Simulation summary

Compound & Symmetry & System & Method & Remark & Change in total cell magnetization due to one vacancy [μB] \\
\hline
delafossite copper indium oxide & No. 166 & neutral vacancy on the oxygen sublattice (VO) & r2SCAN & - & 0.00 \\
MgCdS$_2$ & No. 115 & neutral vacancy on the cadmium sublattice (VCd) & r2SCAN+rVV10 & - & 0.00 \\
PZT 40/60 (Pb$_5$Zr$_2$Ti$_3$O$_{15}$) & No. 25 & neutral vacancy on the lead sublattice (VPb) & r2SCAN & - & 0.00 \\
2H-YCuO$_2$ & No. 194 & neutral vacancy on the oxygen sublattice (VO) & HSE06 & - & 0.00 \\
PrNiBi & F-43m & neutral Ni vacancy & r2SCAN & 4f moments left out & 0.00 \\
AgPdO$_2$ & No. 10 & neutral vacancy on the oxygen sublattice (VO) & r2SCAN & - & 0.00 \\
Mn$_4$Co$_3$ & No. 148 & neutral vacancy on the cobalt sublattice (VCo) & r2SCAN & - & -1.74 \\
kusachiite (bismuth cuprate) & - & neutral vacancy on the oxygen sublattice (VO) & r2SCAN & - & 0.00 \\
Y2ScN3 & P-3m1 & neutral N vacancy & r2SCAN & - & 0.00 \\
SrAgP & P63/mmc & neutral Sr vacancy & r2SCAN & - & 0.00 \\
magnesium germanium diphosphide (MgGeP$_2$) & No. 122 & neutral vacancy on the magnesium sublattice (VMg) & r2SCAN & - & 2 \\
Sr2AlWO6 & Fm-3m & neutral O vacancy & r2SCAN & - & 2 \\
La$_2$Cu$_2$Ag & No. 65 & neutral vacancy on the copper sublattice (VCu) & LDA & - & 0.00 \\
nevskite (bismuth monoselenide) & No. 164 & neutral vacancy on the bismuth sublattice (VBi) & r2SCAN+rVV10 & - & 0.00 \\
ScAg$_3$Zn$_8$ & No. 156 & neutral vacancy on the zinc sublattice (VZn) & r2SCAN & - & 0.00 \\
GaSiO$_3$ & No. 162 & neutral vacancy on the oxygen sublattice (VO) & r2SCAN & - & 0.00 \\
La$_3$PtSn & No. 62 & neutral vacancy on the tin sublattice (VSn) & r2SCAN & - & 0.00 \\
spinel cadmium thioindate & - & neutral vacancy on the sulfur sublattice (VS) & r2SCAN+rVV10 & - & 0.00 \\
Ga$_4$GeSb$_2$Se & No. 121 & neutral vacancy on the selenium sublattice (VSe) & r2SCAN+rVV10 & - & 0.00 \\
Mg$_2$ZnS$_3$ & No. 9 & neutral vacancy on the zinc sublattice (VZn) & r2SCAN & - & 0.00 \\
Y3Ni6Ge5 & Immm & neutral Ni vacancy & r2SCAN & - & 0.00 \\
Hf$_2$ZrN$_4$ & No. 12 & neutral vacancy on the nitrogen sublattice (VN) & r2SCAN & - & 0.00 \\
Th$_2$AuZn$_3$ & No. 69 & neutral vacancy on the zinc sublattice (VZn) & r2SCAN & - & 0.00 \\
TaMnIr$_2$ & No. 123 & neutral vacancy on the iridium sublattice (VIr) & r2SCAN & - & 0.00 \\
Tl$_3$GeTe$_3$ & No. 2 & neutral vacancy on the tellurium sublattice (VTe) & r2SCAN+rVV10 & - & 0.00 \\
LiScCr$_2$O$_8$ & No. 12 & neutral vacancy on the oxygen sublattice (VO) & r2SCAN+U & - & 2 \\
CaPt$_2$Zn$_4$ & No. 136 & neutral vacancy on the zinc sublattice (VZn) & r2SCAN & - & 0.00 \\
SrCoN & No. 131 & neutral vacancy on the nitrogen sublattice (VN) & r2SCAN & - & 0.52 \\
BiNi2ScO6 & R3 & neutral O vacancy & r2SCAN & - & 0.00 \\
HoPtIn & No. 189 & neutral vacancy on the holmium sublattice (VHo) & r2SCAN & 4f moments left out & 0.00 \\
As$_2$Te$_2$Se & No. 166 & neutral vacancy on the selenium sublattice (VSe) & r2SCAN+rVV10 & - & 0.00 \\
Hf$_3$GeO$_8$ & No. 121 & neutral vacancy on the oxygen sublattice (VO) & r2SCAN & - & 0.00 \\